gaseous NBr3, name: nitrogen tribromide | binary-encounter-Bethe (BEB) theory on G0W0 levels//ωB97X-D3(BJ) (remark: this method missed its lab check) | peak value of the total electron ionisation cross-section Q_ion: 14.5 Å²
gaseous P(OH)3, name: trihydroxyphosphine | binary-encounter-Bethe (BEB) theory on Hartree-Fock orbitals with an ωB97M-V threshold (remark: this method missed its lab check) | peak value of the total electron ionisation cross-section Q_ion: 7.89 Å²
gaseous Sr(allyl), name: (allyl)strontium | binary-encounter-Bethe (BEB) theory on Hartree-Fock orbitals with an ωB97M-V threshold (remark: this method missed its lab check) | peak value of the total electron ionisation cross-section Q_ion: 13.4 Å²
gaseous WOF4(AsH3), name: (arsine)tetrafluorooxotungsten | binary-encounter-Bethe (BEB) theory on G0W0 levels//ωB97X-D3(BJ) (remark: not checked against measurements) | peak value of the total electron ionisation cross-section Q_ion: 14.7 Å² | electron energy at the ionization cross section maximum: 95 eV
gaseous MoCl4(OH), name: tetrachloro(hydroxo)molybdenum | binary-encounter-Bethe (BEB) theory on G0W0 levels//ωB97X-D3(BJ) (remark: not checked against measurements) | peak value of the total electron ionisation cross-section Q_ion: 20.3 Å² | electron energy at the ionization cross section maximum: 72 eV
gaseous MgBr, name: magnesium monobromide | binary-encounter-Bethe (BEB) theory on G0W0 levels//ωB97X-D3(BJ) (remark: this method missed its lab check) | peak value of the total electron ionisation cross-section Q_ion: 8.31 Å²
gaseous Zr(MeCp)Me(OMe), name: methoxo(methyl)(methylcyclopentadienyl)zirconium | binary-encounter-Bethe (BEB) theory on G0W0 levels//ωB97X-D3(BJ) (remark: not checked against measurements) | peak value of the total electron ionisation cross-section Q_ion: 29.3 Å² | electron energy at the ionization cross section maximum: 70 eV
gaseous Al(NEtMe)2, name: bis(ethylmethylamido)aluminium | binary-encounter-Bethe (BEB) theory on G0W0 levels//ωB97X-D3(BJ) (remark: this method missed its lab check) | peak value of the total electron ionisation cross-section Q_ion: 26.7 Å²